Calculations on a Ge substitutional on Ga (Ge_Ga) in Ga2SiS [I-42d] (site fraction 1/20) with r2SCAN yield a unit-cell parameter a of 5.535 Å, a lattice constant c of 11.28 Å, an average of the 4 shortest interatomic distances from the doping site of 2.490 Å and a lattice volume change on a per-atom basis of 0.328 %.
Calculations on a Hf substitutional on Np (Hf_Np) in NaCl-type neptunium nitride (site fraction 1/16) with PBEsol yield a unit-cell parameter a of 4.774 Å, an average of the 6 shortest interatomic distances from the doping site of 2.292 Å and a lattice volume change on a per-atom basis of -1.213 %.
Calculations on a Hf substitutional on In (Hf_In) (11-fold site) in Pt2In3 [P-3m1] (16.7% Hf doping) with r2SCAN yield a unit-cell parameter a of 4.557 Å, a lattice constant c of 5.615 Å, an average of the 11 shortest interatomic distances from the doping site of 3.009 Å and a lattice volume change on a per-atom basis of 0.385 %.
Calculations on ZrSn4S2Se8 [P3m1] with r²SCAN+D3(BJ) yield a unit-cell parameter a of 3.790 Å and a lattice constant c of 30.82 Å.
With PBEsol, we obtain for an Ag substitutional on Cu (Ag_Cu) (next to 4 Al, 4 Cu and 3 Ir) in Ir3Cu4Al3 [P-1] (site fraction 1/12) a unit-cell parameter a of 2.820 Å, a lattice constant b of 5.902 Å, a lattice constant c of 8.723 Å, an average of the 11 shortest interatomic distances from the doping site of 2.724 Å and a lattice volume change on a per-atom basis of 2.114 %.
With r2SCAN, we obtain for an In substitutional on Pb (In_Pb) (site 1 of 2) in Pb7SnS8 [I4/mmm] (site fraction 1/14) a unit-cell parameter a of 8.399 Å, a lattice constant c of 11.90 Å, an average of the 6 shortest interatomic distances from the doping site of 2.906 Å and a lattice volume change on a per-atom basis of -0.754 %.
Calculations on a Zn substitutional on Ga (Zn_Ga) (site 4 of 9) in Ir2Ga9 [Pc] (site fraction 1/36) with r2SCAN yield a unit-cell parameter a of 6.438 Å, a lattice constant b of 6.397 Å, a lattice constant c of 8.777 Å, an average of the 12 shortest interatomic distances from the doping site of 2.837 Å and a lattice volume change on a per-atom basis of 0.091 %.
Calculations on a Nb substitutional on Pb (Nb_Pb) (site 1 of 2) in Pb3O4 (red lead) [Pbam] (site fraction 1/12) with r2SCAN yield a unit-cell parameter a of 6.930 Å, a lattice constant b of 9.931 Å, a lattice constant c of 3.446 Å, an average of the 6 shortest interatomic distances from the doping site of 2.019 Å and a lattice volume change on a per-atom basis of -0.603 %.
Calculations on a Sn substitutional on Al (Sn_Al) (site 3 of 3) in Ca2MgAu3Al4 [C222] (site fraction 1/12) with r2SCAN yield a unit-cell parameter a of 6.073 Å, a lattice constant b of 6.079 Å, a lattice constant c of 11.28 Å, an average of the 5 shortest interatomic distances from the doping site of 2.817 Å and a lattice volume change on a per-atom basis of 1.395 %.
With r2SCAN, we obtain for Sc3In5 [Cmmm] a unit-cell parameter a of 8.896 Å, a lattice constant b of 8.981 Å and a lattice constant c of 4.509 Å.
Calculations on a Ti substitutional on Bi (Ti_Bi) (6-fold site) in MnBi2Te4 [P-1] (site fraction 1/8) with PBEsol (remark: not the ground state) yield a unit-cell parameter a of 4.249 Å, a lattice constant b of 7.214 Å, a lattice constant c of 14.38 Å, an average of the 6 shortest interatomic distances from the doping site of 2.839 Å and a lattice volume change on a per-atom basis of -3.147 %.
Calculations on Ga8PAs5Sb2 [Pmm2] with r2SCAN yield a unit-cell parameter a of 4.078 Å, a lattice constant b of 8.158 Å and a lattice constant c of 11.50 Å.
With r2SCAN, we obtain for Co substituting for Pt in Pt3In2 [P63/mmc] (1 in 24) a unit-cell parameter a of 5.607 Å, a lattice constant c of 13.82 Å, an average of the 11 shortest interatomic distances from the doping site of 2.811 Å and a lattice volume change on a per-atom basis of -0.355 %.
Calculations on AgCuAl2 [R3m] with r2SCAN yield a unit-cell parameter a of 8.554 Å and a lattice constant c of 25.72 Å.
Calculations on a Ba substitutional on Ca (Ba_Ca) (site 2 of 3) in SrCa3Hf4O12 [Pm] (site fraction 1/6) with HSE06 yield a unit-cell parameter a of 5.672 Å, a lattice constant b of 8.069 Å, a lattice constant c of 5.780 Å, an average of the 8 shortest interatomic distances from the doping site of 2.753 Å and a lattice volume change on a per-atom basis of 1.999 %.
Calculations on a Sb substitutional on Sn (Sb_Sn) in CoSn2 (cobalt distannide) [I4/mcm] (site fraction 1/16) with r2SCAN yield a unit-cell parameter a of 6.298 Å, a lattice constant c of 5.457 Å, an average of the 15 shortest interatomic distances from the doping site of 3.140 Å and a lattice volume change on a per-atom basis of 0.145 %.
With PBEsol, we obtain for a Hg substitutional on Au (Hg_Au) (next to 2 Au, 2 In and 6 Ni) in Ni2Au2In [C2/c] (site fraction 1/12) a unit-cell parameter a of 7.137 Å, a lattice constant b of 12.53 Å, a lattice constant c of 4.384 Å, an average of the 10 shortest interatomic distances from the doping site of 2.737 Å and a lattice volume change on a per-atom basis of 0.751 %.
Calculations on CdHfF6 [Fm-3m] with HSE06 yield a unit-cell parameter a of 8.469 Å, a density of 4.428 g/cm^3, a ⟨dNN⟩ of 2.031 Å and a smallest interatomic separation of 2.002 Å.
With r2SCAN, we obtain for a Cd substitutional on Ag (Cd_Ag) in YAgS2 [P3m1] (site fraction 1/9) a unit-cell parameter a of 4.019 Å, a lattice constant c of 6.697 Å, an average of the 4 shortest interatomic distances from the doping site of 2.577 Å and a lattice volume change on a per-atom basis of 0.255 %.
With r2SCAN, we obtain for Mn substituting for Ni (next to 6 Co, 4 Cr and 2 Ni) in Cr2Co3Ni3 [Pmmm] (1 in 12) (remark: doubtful: the cells may differ in a second way, such as a distortion that only some of them made, so their differences needn't come from the stated change) a unit-cell parameter a of 3.534 Å, a lattice constant b of 3.567 Å, a lattice constant c of 6.922 Å, an average of the 12 shortest interatomic distances from the doping site of 2.524 Å and a lattice volume change on a per-atom basis of -0.719 %.
With r²SCAN+D3(BJ), we obtain for La substituting for Hf in Hf2TiSe4Te2 [C2/m] (1 in 6) a unit-cell parameter a of 14.76 Å, a lattice constant b of 3.800 Å, a lattice constant c of 9.041 Å, an average of the 6 shortest interatomic distances from the doping site of 3.014 Å and a lattice volume change on a per-atom basis of 3.308 %.
With r2SCAN, we obtain for a Ti substitutional on Sc (Ti_Sc) (site 2 of 3) in Sc5Ir6Sn [C2/m] (site fraction 1/10) a unit-cell parameter a of 8.092 Å, a lattice constant b of 13.22 Å, a lattice constant c of 4.410 Å, an average of the 14 shortest interatomic distances from the doping site of 2.933 Å and a lattice volume change on a per-atom basis of -0.717 %.
With r2SCAN, we obtain for a Sn substitutional on Al (Sn_Al) (next to 3 As and 1 Sb) in Ga2Al3As2Sb3 [R3m] (site fraction 1/12) a unit-cell parameter a of 4.257 Å, a lattice constant c of 51.76 Å, an average of the 4 shortest interatomic distances from the doping site of 2.760 Å and a lattice volume change on a per-atom basis of 1.607 %.
Calculations on a B substitutional on N (B_N) (next to 6 W) in W2MoN3 [P-6m2] (site fraction 1/12) with PBEsol yield a unit-cell parameter a of 2.861 Å, a lattice constant c of 8.543 Å, an average of the 6 shortest interatomic distances from the doping site of 2.191 Å and a lattice volume change on a per-atom basis of 0.593 %.